Computed values

Calculations on CdPbF<sub>6</sub> (R-3, rhombohedral) (+3% biaxial strain parallel to (0001)) with HSE06 hybrid DFT (remark: doubtful: it relaxed to a cell whose proportions differ from the given one's by over 8%) yield a theoretical E<sub>g</sub>^dir of 4.146 eV, an energy relative to the unstrained structure of 1.106 meV per atom and an avg. in-plane stress (+ = tension) of 0.349 GPa.

With r2SCAN meta-GGA, we obtain for LiTiPdTl (F-43m, cubic) a theoretical E<sub>g</sub>^dir of 1.065 eV.

With r2SCANh, we obtain for Cs<sub>2</sub>PdF<sub>6</sub> (P-3m1, trigonal) (under an applied pressure of 10 GPa) a theoretical E<sub>g</sub>^dir of 3.903 eV.

With LAK, we obtain for tetragonal PbTiO<sub>3</sub> a theoretical E<sub>g</sub>^dir of 3.494 eV.

Calculations on ordered GeS<sub>0.25</sub>Se<sub>0.25</sub>Te<sub>0.5</sub> (R3m, rhombohedral) with DFT (PBEsol) yield a theoretical E<sub>g</sub>^dir of 0.400 eV.

With BEEF-vdW, we obtain for ordered ZnS<sub>0.25</sub>Se<sub>0.5</sub>Te<sub>0.25</sub> (I-42m, tetragonal) (uniaxially strained by -3% along [001], zero transverse strain) a theoretical E<sub>g</sub>^dir of 1.246 eV.

With DD-r2SCANH, we obtain for Ga<sub>4</sub>Al<sub>3</sub>PAs<sub>6</sub> (R3m, rhombohedral) ([0001] axis strained uniaxially by -1.5%) a theoretical E<sub>g</sub>^dir of 1.839 eV.

Calculations on CuGa3As2Te2 (P-4m2) (+1% biaxial strain in the (110) plane, other dimensions held) with evGW0@r2SCAN yield a theoretical E<sub>g</sub>^dir of 0.578 eV.